DFT results

According to HSE, Ga on Zr's site next to La on Zr's site in monoclinic ZrO2 (space group P21/c) (charge -1, spin 1/2, about C1 symmetry, nucleus: Zr with 7 O at 2.03 to 2.37 Å, 2.14 Å from the atom with the most spin) (remark: this charge is never the stable one; the isotropic part is numerically unsure by about 3 MHz; the isotropic part lacks core polarization) has a ⁹¹Zr Fermi contact term A_iso of 14.3 MHz.

At the PBEsol on HSE06 geometries level, the Ga–N complex (Ga_Hf–N_O) in hafnium zirconate (HfZrO4) (space group Pc, #7) (polar orthorhombic phase, Hf and Zr in alternate (001) planes, charge +3, spin 1/2, on the O site with 1 Hf and 2 Zr at a mean 2.11 Å, about C1 symmetry, nucleus: Zr with 7 O at 2.03 to 2.36 Å, 3.31 Å from the atom with the most spin) (remark: the isotropic part is numerically unsure by about 3 MHz; the isotropic part lacks core polarization) shows a ⁹¹Zr Fermi contact term A_iso of -14.4 MHz.